r²SCAN run on Heusler Fe2VGa finished: net spin moment = 0.00 μB/atom
r²SCAN run on Ce4AuN4Br3 in P4mm finished: formation energy per atom = -1.73 eV per atom
PBE run on Ba2O in Ibam, orthorhombic finished: net spin moment = 0.00 μB/atom
HSE06 run on K2AlH5 in P4/mmm, tetragonal finished: theoretical lowest direct bandgap = 3.70 eV, mass per unit volume = 1.47 g/cm^3
r²SCAN run on Cs19K5Sn24 in F-43m, cubic finished: net spin moment = 0.00 μB/atom
PBE run on Rb2CuVS4 in Fddd finished: net spin moment = 0.00 μB/atom
r2SCAN+U fit to orders run on Fe2O3 in C2/m, monoclinic, transition: Curie finished: paramagnetic Curie temperature θp by total-energy mapping of magnetic orders = -1352 K [experimental value: Fe2O3 (hematite, R-3c): Curie-Weiss temperature -2940 K]
r2SCAN+rVV10 run on C6H16NBr in P2_1, monoclinic finished: formation energy per atom = -0.26 eV per atom
r2SCAN+rVV10 run on Pb3Zn3WO6(PO4)2 in P321 finished: net spin moment = 0.00 μB/atom
r²SCAN run on Zr3Bi in I-4 finished: shear modulus μ = 44 GPa, Young's modulus (Y) = 115 GPa
r²SCAN run on CuHS in P2_1/m, monoclinic finished: net spin moment = 0.00 μB/atom
r²SCAN run on Fe5Al3 in I4/mmm finished: net spin moment = 1.49 μB/atom
r2SCAN+rVV10 run on Ca3Mg3N4 in P3m1 finished: mass per unit volume = 2.90 g/cm^3, energy above the lowest-energy combination of other phases = 54 meV/atom, crystal binding energy relative to isolated atoms = 4.09 eV per atom
r²SCAN run on γ-TiFeH2 in Cmmm, orthorhombic finished: shear modulus μ = 88 GPa, Young's modulus (Y) = 224 GPa
PBE run on Be(CN)2 in P-43m finished: mean atomic volume = 15.4 Å^3/atom
r²SCAN run on TlGeCl3 in R3m finished: mean atomic volume = 44.2 Å^3/atom